DFT results

crystal; system; theory; remark; log10(θ) at adsorption-desorption equilibrium for the intact molecule, 250 °C, reactions ignored
amorphous SiO2 with 4.1 OH per nm²; bis(tert-butylimido)bis(dimethylamido)molybdenum adsorbed, 1.45 nm² cell, gas at 10 Pa; transition-state theory on optB88-vdW//r2SCAN+rVV10; "not checked against measurements; one patch of a glass that a learned potential made; the slab has a lower form"; -2.5